Computed values

At the harmonic transition-state theory on r2SCAN+rVV10//rev-vdW-DF2 level, the reaction Si3H8* → SiH3SiHSiH3* + H* on Si-terminated tetragonal WSi2(112) precovered with 14.5 Si per nm² (1.24 nm² cell) (remark: the same calculation in rev-vdW-DF2 missed its lab check on clean surfaces' barriers; the surface itself rearranges; the layer rearranges into a lower form than its reference; an adsorbed state may be short-lived; the search may have missed a lower arrangement of the layer) shows a log10 of the rate constant of the forward reaction in s⁻¹ at 200 °C of 8.2, a log10 of the rate constant of the forward reaction in s⁻¹ at 300 °C of 8.9 and a log10 of the rate constant of the forward reaction in s⁻¹ at 400 °C of 9.4.